Simulation summary

Q: What does GGA-PBE give for the (11-20) surface of In2NAs (P3m1) (7.9 Å film)?
A: The mean distance to the nearest neighbour is 2.263 Å, the distance between the film's outermost nuclei is 7.244 Å and the shortest distance between two atoms is 2.095 Å.

Q: What does PBE+D3(BJ) give for a (11-20)-oriented trigonal Zn2MgO3 surface (P3m1) (thickness t = 6.5 Å)?
A: The ionization potential is 5.77 eV.